Computed values

amorphous InGaZnO$_4$ with a low mass density of 4.75 g cm⁻³, Ga atom (bonded to 4 O at 1.78 to 1.91 Å), pristine, quenched model 7 by r2SCAN with semicore states (remark: such values missed their lab check; a learned potential made the glass; the sign means little, as η is near 1) -> NQCC C_Q for Ga-71 22.0 MHz
amorphous In-Ga-Zn-O (In:Ga:Zn = 1:3:2), Ga atom (bonded to 4 O; 2.73 Å from the defect) at interstitial H (charge -1; as a hydroxyl; nearest metals Zn at 2.6 Å, Ga at 2.6 Å, Ga at 2.7 Å, In at 3.3 Å and In at 3.3 Å) by LAK on r2SCAN geometries (remark: such values missed their lab check; a learned potential made the glass; metals trap two of the electrons, and in HSE06 such forms are almost never as stable as charge +1; the sign means little, as η is near 1) -> NQCC C_Q for Ga-71 18.5 MHz
amorphous Ga$_2$O$_3$, Ga atom (bonded to 4 O at 1.85 to 1.88 Å) (the higher in coupling of 2 such), pristine, quenched model 4 by LAK on r2SCAN geometries (remark: such values missed their lab check; a learned potential made the glass) -> NQCC C_Q for Ga-71 35.2 MHz